the transition state for gas-phase ligand exchange between GeH3Cl and BH3 to give GeH4 and BH2Cl (singlet PES) was studied in ωB97X-D3(BJ), where its B-Cl distance (forming bond) equals 1.97 Å and its forming-bond B-Cl Mayer BO equals 0.76.
Within ωB97X-D3(BJ), the initial complex of PtHCl(CO)2 with BH3 on the gas-phase ligand-exchange pathway to PtH2(CO)2 + BH2Cl (singlet state) is found to have a separation of the boron and chlorine atoms between which the reaction forms a bond of 2.09 Å and a B–Cl Mayer BO (bond made in the reaction) of 0.57.